First-principles data

compound; method; remark; electronic energy of reaction [eV]; reaction free energy at 200 °C with each gas at 1 bar [eV]; reaction free energy at 300 °C with each gas at 1 bar [eV]; reaction free energy at 400 °C with each gas at 1 bar [eV]
reaction MoOCl3(g) + Al(CH3)3(g) → Mo(s) + AlCl3(g) + CO(g) + 1/2 H2(g) + 2 CH4(g); rev-vdW-DF2; this method missed its lab check, putting depositions too far uphill; -1.84; -3.06; -3.29; -3.52
the reaction Ru(MeCp)2(g) + 12 H2(g) → Ru(s) + 5/2 C2H4(g) + 7 CH4(g); RPBE//rev-vdW-DF2; this method missed its lab check, putting depositions too far uphill; -8.25; -5.35; -5.11; -4.82